First-principles data

## Al3GaSe2S2Te2 (P1)
HSE06 results
calculated band gap: 2.78 eV